First-principles data

Ag substituting for Cu in chalcopyrite CuInSe2 (I-42d) (1 in 10) was studied in PET-OMAD-S+D3(BJ) (machine-learned potential), where its substitution energy E_sub equals 0.2 eV.
MnPt5 (Cmmm) was studied in PET-OMat-S (machine-learned potential), where its wavenumber of the lowest-lying optical phonon at the Brillouin zone centre (negative if imaginary) equals 88.86 cm-1.
Within TPSS, the (11-20) trigonal potassium chromium disulfide surface (P-3m1) (7.2 Å film) is found to have an electron affinity of 3.0 eV.
Within HSE06, a (110) film of TiNb (about 10 Å thick, with Ga for the outermost Nb) is found to have a DOS near E_F (about ±0.2 eV) of 0.738 states/eV per atom.
Within PBEsol, a neutral Ir-on-Al antisite (11-fold site) in tetragonal HfIrAl5 (P4/mmm) (56-atom cell) is found to have a DOS near E_F (about ±0.4 eV) of 0.329 states/eV per atom.
Within HSE06, the (010) orthorhombic CaLaIrCu surface (Amm2) (10.1 Å film) is found to have a calculated bandgap of 0.0 eV.
Within r2SCAN+rVV10, a neutral Ti-site vacancy in orthorhombic TiTaRuCo5 (Pmm2) (32-atom cell, from the pure elements) (remark: doubtful: it includes the strain energy of another functional's geometry) is found to have a ΔE_f of 1.5 eV.
Within HSE06, tetragonal BaSrIn2Al2Te8 (P422) is found to have an energy of mixing ΔE_mix (reference states: BaInAlTe4 and SrInAlTe4, both in space group P4/nbm) of 0.909 meV atom⁻¹.
In4P3Sb (P1) was studied in r2SCAN, where its lattice parameter a equals 4.278 Å, its lattice parameter b equals 7.428 Å and its c lattice constant equals 14.69 Å.
trigonal CsRhSe2 (P-3m1) was studied in SevenNet-0 (machine-learned potential), where its wavenumber of the lowest-lying optical phonon at the Brillouin zone centre (negative if imaginary) equals 45.57 cm-1.
the (001) TiNiSi-type TiPtGe surface (15.0 Å film) was studied in r2SCAN, where its work function φ equals 4.4 eV.
the (110) tetragonal Hf3ZrFe4 surface (P4/mmm) (4.4 Å film) was studied in PBEsol, where its γ_surf equals 2.2 J m⁻².
A neutral P-on-Ga antisite (site 2 of 5) in In3Ga5P8 (Cm) (48-atom cell, from the pure elements) was studied in PET-OMat-S (machine-learned potential), where its ΔE_f equals 2.4 eV.
the (100) orthorhombic Sr2Cu3O5 surface (Cmmm) (5.8 Å film) was studied in HISS, where its DOS near E_F (about ±0.2 eV) equals 0.191 states/eV per atom.
the (10-11) rhombohedral Ti6Ni7 surface (R-3m) (4.0 Å film) was studied in LDA, where its calculated bandgap equals 0.0 eV.
Within r2SCAN, Nb at the Zr position in tetragonal Zr2CoZn (P4/mmm) (1 in 16) is found to have a DOS near E_F (about ±0.4 eV) of 0.596 states/eV per atom, a cell spin magnetic moment of 0.000 μB and a highest spin magnetic moment among all atomic sites of 1.627 μB.